* amorphous In-Ga-Zn oxide (In:Ga:Zn = 4:2:3), In atom (bonded to 5 O; 3.64 Å from the defect) at interstitial H (charge -1; as H on metal; nearest metals In at 1.8 Å, Ga at 2.3 Å, Ga at 2.7 Å, Zn at 2.8 Å and Zn at 3.0 Å): r2SCAN meta-GGA (remark: not checked against measurements; a learned potential made the glass; usually not the lowest form at this charge; without the cell's charged background, about 0.2 eV higher per unit of positive charge; with the core hole its sign may differ) initial-state In 1s binding-energy shift (relative to its element's mean in the defect-free film) 0.09 eV, initial-state In 1s binding-energy shift (relative to the same atom without the defect) 0.04 eV
* amorphous InZnO_x (In/Zn = 2/1), In atom (bonded to 6 O at 2.09 to 2.33 Å), defect-free quenched configuration #2: HSE06 on r²SCAN geometries (remark: such values missed their lab check, which had only other elements; a learned potential made the glass) quadrupole coupling C_Q of ¹¹⁵In -133 MHz
* the gas-phase dissociation CF3COMe⁻ → CH3C(O)CF2 + F⁻, parent molecule: 1,1,1-trifluoroacetone: ωB97M-V//ωB97X-D3(BJ) (remark: not checked against measurements) dissociation energy at 0 K 1.77 eV
* elementary step COH* + * → CO* + H* on Mo(111): RPBE//rev-vdW-DF2 (remark: not checked against measurements) reaction energy (each species adsorbed separately) -0.99 eV
* isolated Ru adatom on Ti(0001): r²SCAN+rVV10 (remark: this method missed its lab check on metal adatoms) adsorption energy from the free atom (negative if bound) -6.458 eV
* gas-phase dissociative electron attachment e⁻ + B(allyl)Me2 → BMe2 + allyl⁻: PBE0-D3(BJ)//ωB97X-D3(BJ) (remark: not checked against measurements) thermochemical threshold energy at 0 K 3.15 eV
* wz-ZnO with a cation-site Be concentration of 41.7%, cell and ions relaxed to zero stress, one Zn₂₈Be₂₀O₄₈ SQS cell, single ferroelectric domain: DFT (PBEsol) (remark: not checked against measurements) piezoelectric constant e33 0.82 C/m², piezoelectric constant e31 -0.52 C/m², piezoelectric constant e15 -0.35 C/m², piezoelectric constant e31,f of a clamped film -0.86 C/m²
* monoclinic hafnium oxide, N_O defect, 3-fold Hf-coordinated O site, mean distance 2.08 Å, total magnetic moment 0 μB for q = +5 and 1 μB for q = +4: DD-r²SCAN (remark: it has rearranged away from the named sites; an unsure charge correction; such values missed their lab check) vertical emission energy if radiative (electron capture at charge +5) 4.27 eV